When a self-supporting film (orientation (112), thickness 0.45 nm) of tetragonal NbAs [I4₁md] (4 atomic layers, unlike faces with the top one Nb-terminated) is calculated with RPBE on rescaled r2SCAN geometries (remark: this method missed its lab check on elements' work functions; counted from a Fermi level inside its gap), the work function Φ averaged over both faces is 4.41 eV.
We ran DFT (r2SCAN) on a self-supporting film (orientation (111), thickness 1.9 nm) of cubic Ag [Fm3̄m] (8 atomic layers) (remark: this method missed its lab check on elements' work functions) and found that its Φ is 4.37 eV.
We ran PBEsol on rescaled r2SCAN geometries on a self-supporting film (orientation (110), thickness 0.42 nm) of cubic AlIr [Pm3̄m] (2 atomic layers) (remark: this method missed its lab check on elements' work functions) and found that its Φ is 5.11 eV.
We ran rev-vdW-DF2 on the copper (111) surface with adsorbed NH₂ (0.9 nm² cell) (remark: lies above a mixture of thinner and denser layers in rev-vdW-DF2) and found that its work function for an areal density of 10.0 adsorbates per nm² is 3.55 eV and its mean atoms-in-molecules (Bader) net charge per adsorbate at 10.0 per square nanometre is -0.45 e.
We ran r2SCAN+rVV10 on pseudomorphic V on Ru(0001) (2 monolayers) and found that its electron work function is 4.51 eV, its closest film–substrate contact to Ru, first film layer is 2.54 Å, its net atomic charge from Bader analysis, per first-layer atom is 0.47 e, its top-layer spin magnetic moment per atom (Hirshfeld, absolute value) is 1.16 Bohr magnetons and its d-band center of the topmost atomic layer (EF = 0) is 0.66 eV.
When initially unpassivated aluminum (110) surface with hydrogen adsorbed to an areal density of 8.9 atoms/nm² (0.90 nm² cell) is calculated with RPBE//r2SCAN+rVV10 (remark: a rebuilt layer, which a real surface needn't reach; r2SCAN+rVV10 missed its lab check on level shifts), the WF is 4.58 eV and the change in surface work function compared with the surface before modification is 0.55 eV.
We ran rev-vdW-DF2//r2SCAN+rVV10 on initially bare TiN(100) with 5.6 N per nm² removed and 3 F put in place of each (0.71 nm² cell) (remark: a rebuilt layer, which a real surface needn't reach) and found that its WF is 5.55 eV and its change in surface work function compared with the surface before modification is 2.36 eV.
When initially unpassivated iridium (111) surface with chlorine adsorbed to an areal density of 5.2 atoms/nm² (0.76 nm² cell) is calculated with r2SCAN+rVV10 (remark: this method missed its lab check on level shifts), the WF is 4.92 eV and the change in surface work function compared with the surface before modification is -0.73 eV.
We ran r2SCAN+rVV10 on pseudomorphic Pd on Os(0001) (2 monolayers) and found that its electron work function is 5.26 eV, its closest film–substrate contact to Os, first film layer is 2.71 Å, its net atomic charge from Bader analysis, per first-layer atom is -0.03 e, its top-layer spin magnetic moment per atom (Hirshfeld, absolute value) is 0.00 Bohr magnetons and its d-band center of the topmost atomic layer (EF = 0) is -1.89 eV.
When the ruthenium (0001) surface with adsorbed SiH₃ (1.02 nm² cell) is calculated with rev-vdW-DF2 (remark: a forced packing, past saturation), the work function for an areal density of 7.9 adsorbates per nm² is 4.61 eV and the mean atoms-in-molecules (Bader) net charge per adsorbate at 7.9 per square nanometre is 0.18 e.
When SiH-covered Si-terminated NiSi₂(111) (1.15 nm² cell) is calculated with rev-vdW-DF2 (remark: lies above a mixture of thinner and denser layers in rev-vdW-DF2), the work function for an areal density of 3.5 adsorbates per nm² is 4.30 eV and the mean atoms-in-molecules (Bader) net charge per adsorbate at 3.5 per square nanometre is 0.11 e.
We ran DFT (r2SCAN) on a self-supporting film (orientation (0001), thickness 3.98 nm) of hexagonal MoP [P6̄m2] (25 atomic layers, both faces Mo-terminated) (remark: this method missed its lab check on elements' work functions) and found that its Φ is 4.13 eV.
We ran rev-vdW-DF2 on SiH₃(ads) on δ-Ni₂Si(100), Ni termination, axes chosen so that b < a < c (1.05 nm² cell) and found that its work function for an areal density of 1.0 adsorbates per nm² is 4.89 eV, its mean atoms-in-molecules (Bader) net charge per adsorbate at 1.0 per square nanometre is 0.14 e, its work function for an areal density of 1.9 adsorbates per nm² is 4.84 eV, its mean atoms-in-molecules (Bader) net charge per adsorbate at 1.9 per square nanometre is 0.13 e, its work function for an areal density of 2.9 adsorbates per nm² is 4.82 eV and its mean atoms-in-molecules (Bader) net charge per adsorbate at 2.9 per square nanometre is 0.13 e.
We ran r2SCAN+rVV10 on the bare C54 TiSi₂(001) surface (1.57 nm² cell) (remark: the slab has a lower form) and found that its electron work function is 3.84 eV.
We ran rev-vdW-DF2 on N/NbSi₂(101̄2) adlayer system with atomic N on the Si termination (1.53 nm² cell) (remark: the surface itself rearranges) and found that its work function for an areal density of 2.0 adsorbates per nm² is 4.89 eV, its mean atoms-in-molecules (Bader) net charge per adsorbate at 2.0 per square nanometre is -1.77 e, its work function for an areal density of 3.9 adsorbates per nm² is 4.83 eV, its mean atoms-in-molecules (Bader) net charge per adsorbate at 3.9 per square nanometre is -1.86 e, its work function for an areal density of 5.9 adsorbates per nm² is 4.83 eV and its mean atoms-in-molecules (Bader) net charge per adsorbate at 5.9 per square nanometre is -1.88 e.
When a self-supporting film (orientation (110), thickness 1.2 nm) of cubic AlCo [Pm3̄m] (6 atomic layers, with 8.9 F atoms/nm² adsorbed in an ordered layer on the top face) is calculated with RPBE on rescaled PBEsol geometries (remark: this method missed its lab check on elements' work functions), the work function Φ averaged over both faces is 4.88 eV.